Within DFT-PBEsol, the band of the antisymmetric deformation of CH3 bonded to Si (6 modes per cell) at the reacting site after the step O-H* + SiMe3Cl → O-SiMe3* + HCl on amorphous SiO2 with 4.1 OH per nm² (1.5 nm² cell) (remark: such values missed their lab check in r2SCAN+rVV10; one small patch, and a learned potential made the glass; the product may have lower forms) is found to have an intensity-weighted ⟨ν̃_harm⟩ of 1395 cm⁻¹. the reaction SnH2Cl(g) + e⁻ → SnH2⁺(g, loosely bound complex) + Cl⁻(g) + e⁻ was studied in PBE0-D3(BJ)//ωB97X-D3(BJ) (remark: not checked against measurements), where its thermochemical threshold at 0 K equals 7.16 eV. monoclinic (P21/c) ZrO2 with N on 1.56% of the anion sites and F on 1.56% of the anion sites (supercell of Zr32O62NF, σ_ij = 0 for all components) was studied in DFT-HSE06 (remark: not checked against measurements), where its computed VBM–CBM gap (counting any defect levels) equals 5.03 eV. Within HSE06 on r2SCAN+rVV10 geometries, zinc and silicon co-doped zinc blende Al0.75Sc0.25N, 8.33 at.% Zn and 8.33 at.% Si on the cation sublattice (zero stress, one Al28Sc12Si4Zn4N48 special quasirandom structure (SQS)) (remark: not checked against measurements) is found to have a VBO vs. wurtzite phase, anion-site alignment of 0.12 eV and a lowest unoccupied level relative to that of the wurtzite phase, aligned at the anions of -0.47 eV.